DFT results

Q: What does r²SCAN+rVV10 give for a surface Si atom (bonded to 3 Si, and to C of the adsorbate; 0.3 Å below the adsorbate-free surface's top heavy atom; one of 2 alike) beside intact adsorbed benzotriazole on unpassivated silicon (100) in the p(2×2) tilted-dimer structure (adsorbed at a surface density of 0.85 × 10¹⁴ per cm²)?
A: The shortest bond length Si-Si is 2.35 Å, the longest bond length Si-Si is 2.43 Å and the bond length Si-C (to the adsorbate) is 2.04 Å.